Computed values

| compound | functional | remark | thermochemical threshold energy at 0 K [eV] |
|---|---|---|---|
| reaction PtCl₂(CO)(g) + e⁻ → PtCl(CO)(g) + Cl⁻(g) | r2SCAN-D4//ωB97X-D3(BJ) | not checked against measurements | -0.77 |